Calculated properties

## Ba2CrFO3(100) surface (P4/nmm, no. 129), 9.8-Å-thick slab
HSE06 results
magnetization M: 0.43 μB/atom

## Tm, (001) film, about 8 Å thick, with Zr for the outermost Tm
HSE03 results
calculated band gap: 0.00 eV

## HfTaC2 (P4/nmm)
PBEsol results
volume: 11.5 Å³/atom

## Ca2In3Rh (R-3m, no. 166), titanium-for-calcium substitution (Ti_Ca), 1 of 8 replaced
r2SCAN results
remark: doubtful
substitutional energy: 1.59 eV